Simulation summary

With PBEsol, we obtain for B2 CoGa (Pm-3m, #221) (uniaxial strain ∥ [111]: -1.6%) a near-Fermi-level density of states (DOS, window half-width ≈ 0.2 eV) of 0.605 states/eV per atom, a mean carrier speed at the Fermi energy of 2.604 10⁵ m/s, a strain energy per atom of 2.828 meV/atom and a tension-positive uniaxial stress of -4.958 GPa.

With r²SCAN, we obtain for La5MnOs3O16 (P-1) a maximum local spin moment of 4.370 μB.